PET-MAD-S 1.6 (machine-learned potential) run on Al4GaN5 in R-3m finished: formation energy per atom = -1.23 eV per atom
DFT-LDA run on SiGe3O8 in Immm, under biaxial strain of -3% in the (001) plane, other dimensions fixed finished: calculated energy gap = 3.36 eV
DFT (PBE) run on InGaSTe in Pm, under biaxial strain of +2.4% in the (001) plane finished: longest Ga–neighbour distance in the first coordination sphere = 2.713 angstrom, strain component in the direction normal to (001) = -2.086 %
MACE-MPA-0 (machine-learned potential) run on BaPdNiAs2 in I-4m2, -0.5% biaxial strain in the (110) plane finished: V/N = 21.5 Å³ per atom